Computed values

According to hybrid DFT (HSE06), the complex formed by an O interstitial and an O interstitial in monoclinic hafnium(IV) oxide (energetically preferred configuration in each charge state) (remark: not checked against measurements) has a P_min (q = +2, E_F at VBM), lowest principal value of the elastic dipole tensor P_ij (P > 0 for expansion) of 5.3 eV, an intermediate principal value of the elastic dipole tensor (positive = expansive) for charge state +2, Fermi level at the VBM of 13.7 eV and a maximum principal elastic dipole, charge +2, E_F − E_VBM = 0 (positive for expansion) of 16.7 eV.